Compound & System & Functional & Remark & Quadrupole coupling C_Q of ¹⁷O [MHz] & Field-gradient asymmetry η \\
\hline
low-density non-crystalline InGaZnO$_4$ (mass density 4.75 g/cm³) & O atom (bonded to 2 In and 1 Zn; 3.71 Å from the defect) at interstitial H (charge +1; as a hydroxyl; nearest metals Ga at 2.5 Å, In at 2.8 Å, In at 2.9 Å, In at 3.0 Å and In at 3.0 Å) & r²SCAN & such values missed their lab check; a learned potential made the glass; includes a lasting rearrangement of the glass; the sign means little, as η is near 1 & -3.82 & 0.97 \\